Simulation summary

Q: What does LAK give for trigonal LiSn₂Zn (No. 164)?
A: The density of states within about 0.2 eV of the Fermi level is 0.289 states/eV per atom and the mean Fermi velocity is 10.13 10⁵ m/s.

Task: estimate the WC result for tetragonal Al₃FeGaNi₃ (No. 99).
Answer: density of states within about 0.2 eV of the Fermi level 0.585 states/eV per atom

Task: estimate the revPBE result for L21 Co₂MnSb (remark: doubtful).
Answer: density of states within about 0.2 eV of the Fermi level 0.338 states/eV per atom and spin polarisation near the Fermi level 27.04 %

Measurements on unstrained NbC (Fm-3m) find a shear modulus of 167 GPa (average shear modulus) and a Young's modulus of 580 GPa. Measurements on unstrained NbC (rock salt, Fm-3m) find a C12 of 200 GPa (single crystal) and a C44 of 150 GPa (single crystal).
Q: What does LDA give for cubic niobium monocarbide (No. 225) (constrained to the HfC lattice)?
A: The density of states within about 0.2 eV of the Fermi level is 0.402 states/eV per atom, the mean Fermi velocity is 7.549 10⁵ m/s, the shear modulus (Hill average) is 174.1 GPa, the Young's modulus (Hill average) is 410.9 GPa, the elastic constant C12 is 83.98 GPa and the elastic constant C44 is 161.1 GPa.

Q: What does PBE give for Pd2Co3 (I4/mmm) (remark: doubtful)?
A: The density of states within about 0.2 eV of the Fermi level is 1.159 states/eV per atom.

Task: estimate the PBEsol result for monoclinic ErMo₂Nb (No. 10).
Answer: density of states within about 0.2 eV of the Fermi level 1.796 states/eV per atom, mean Fermi velocity 2.218 10⁵ m/s, spin polarisation near the Fermi level -48.27 % and largest spin moment on one atom 2.578 μB

Q: What does r²SCAN give for fluorite-type Ga₂Pt?
A: The density of states within about 0.2 eV of the Fermi level is 0.351 states/eV per atom and the mean Fermi velocity is 11.45 10⁵ m/s.

In experiments on FeBr2 (P-3m1), the ordered moment is 4.2 μB (for Fe, 4.2 K).
Task: estimate the r²SCAN+rVV10 result for CdI2-type ferrous bromide.
Answer: density of states within about 0.2 eV of the Fermi level 0.812 states/eV per atom, mean Fermi velocity 1.587 10⁵ m/s, spin polarisation near the Fermi level -100 % and largest spin moment on one atom 3.577 μB

Q: What does PBE give for orthorhombic Au₂Cl₃P₃Ta₂ (No. 38)?
A: The density of states within about 0.2 eV of the Fermi level is 0.395 states/eV per atom.

Q: What does LDA give for monoclinic PdPt₃Si₄ (No. 6) (+2.4% (100) biaxial strain)?
A: The density of states within about 0.2 eV of the Fermi level is 0.258 states/eV per atom.

Q: What does AM05 give for L10-ordered GaMn (at 6 GPa)?
A: The density of states within about 0.2 eV of the Fermi level is 0.482 states/eV per atom, the mean Fermi velocity is 5.068 10⁵ m/s, the spin polarisation near the Fermi level is -28.08 % and the largest spin moment on one atom is 2.444 μB.

Q: What does LDA give for 2H-tantalum(IV) sulfide?
A: The density of states within about 0.2 eV of the Fermi level is 0.758 states/eV per atom.

Task: estimate the LDA result for tetragonal calcium digermanide (No. 139).
Answer: density of states within about 0.2 eV of the Fermi level 0.423 states/eV per atom, mean Fermi velocity 8.684 10⁵ m/s, shear modulus (Hill average) 20.00 GPa, Young's modulus (Hill average) 53.84 GPa, energy relative to the R-3m structure 185.0 meV/atom and Poisson's ratio (Hill average) 0.346

Task: estimate the PBEsol result for tetragonal ruthenium(IV) oxide (No. 136) ((001) biaxial strain, ε_∥ = +2.4%, ε_⊥ = 0).
Answer: density of states within about 0.2 eV of the Fermi level 0.636 states/eV per atom and mean in-plane stress, positive in tension 12.38 GPa

Q: What does r²SCAN give for an atomically thin sheet of vanadium diselenide (remark: doubtful)?
A: The density of states within about 0.2 eV of the Fermi level is 0.426 states/eV per atom, the spin polarisation near the Fermi level is 81.98 % and the largest spin moment on one atom is 1.344 μB.

Q: What does r²SCAN give for orthorhombic Hf₂N₃Ti (No. 71) (+1.6% (001) biaxial strain)?
A: The density of states within about 0.2 eV of the Fermi level is 0.389 states/eV per atom.

Q: What does LDA give for orthorhombic AuGe₂Pt (No. 58)?
A: The density of states within about 0.2 eV of the Fermi level is 0.383 states/eV per atom.

Q: What does LDA (VWN) give for hexagonal MoRu₆Ti (No. 187)?
A: The density of states within about 0.2 eV of the Fermi level is 1.258 states/eV per atom.

Q: What does PBE give for cubic CoCs₂CuF₆ (No. 225)?
A: The density of states within about 0.2 eV of the Fermi level is 1.109 states/eV per atom, the spin polarisation near the Fermi level is -51.00 % and the largest spin moment on one atom is 2.616 μB.

Q: What does LDA give for rhombohedral GeRu₅Si₄ (No. 166) ([1-100]–[11-20] shear strain: +3.6%)?
A: The density of states within about 0.2 eV of the Fermi level is 0.148 states/eV per atom.

Q: What does PBE give for merenskyite (palladium ditelluride) (at 6 GPa)?
A: The density of states within about 0.2 eV of the Fermi level is 0.463 states/eV per atom and the mean Fermi velocity is 7.047 10⁵ m/s.

Task: estimate the RPBE result for tetragonal Ba₂O₆TaZr (No. 123) (-1% [100] uniaxial strain).
Answer: density of states within about 0.2 eV of the Fermi level 0.198 states/eV per atom

Task: estimate the WC result for rhombohedral CoNi₆Pt (No. 166).
Answer: density of states within about 0.2 eV of the Fermi level 1.581 states/eV per atom, spin polarisation near the Fermi level -66.84 % and largest spin moment on one atom 1.880 μB

Q: What does r²SCAN give for tetragonal cadmium telluride (No. 119) (constrained to the HgTe lattice) (remark: doubtful)?
A: The density of states within about 0.2 eV of the Fermi level is 0.326 states/eV per atom.

Q: What does WC give for monoclinic Au₃PdSn₄ (No. 10)?
A: The density of states within about 0.2 eV of the Fermi level is 0.342 states/eV per atom.

Q: What does PBEsol give for tetragonal AuNdOS (No. 129)?
A: The density of states within about 0.2 eV of the Fermi level is 1.553 states/eV per atom, the spin polarisation near the Fermi level is 98.56 % and the largest spin moment on one atom is 2.848 μB.

Q: What does PBE give for monoclinic Fe₄Ni₅Pt (No. 10) (-1.5% (100) biaxial strain)?
A: The density of states within about 0.2 eV of the Fermi level is 0.757 states/eV per atom, the spin polarisation near the Fermi level is -44.74 % and the largest spin moment on one atom is 2.692 μB.

Q: What does PBEsol give for orthorhombic FeLi₂O₂ (No. 71)?
A: The density of states within about 0.2 eV of the Fermi level is 0.399 states/eV per atom, the spin polarisation near the Fermi level is -99.80 %, the shear modulus (Hill average) is 54.03 GPa, the Young's modulus (Hill average) is 137.3 GPa, the largest spin moment on one atom is 1.710 μB and the Poisson's ratio (Hill average) is 0.271.

Q: What does r²SCAN+rVV10 give for SbB2N3 (Fmm2) (remark: doubtful)?
A: The density of states within about 0.2 eV of the Fermi level is 0.125 states/eV per atom.

Task: estimate the SCAN result for rhombohedral antimony (No. 166) ((0001) biaxial strain, ε_∥ = +2%, ε_⊥ = 0) (remark: doubtful).
Answer: density of states within about 0.2 eV of the Fermi level 0.092 states/eV per atom

Task: estimate the PBEsol result for PdSn (Pnma) (-1% biaxial strain in the (100) plane).
Answer: density of states within about 0.2 eV of the Fermi level 0.233 states/eV per atom and mean in-plane stress, positive in tension -1.193 GPa

Q: What does SCAN give for trigonal HfN₃TiZr (No. 156) ((0001) biaxial strain, ε_∥ = +1%, ε_⊥ = 0)?
A: The density of states within about 0.2 eV of the Fermi level is 0.340 states/eV per atom.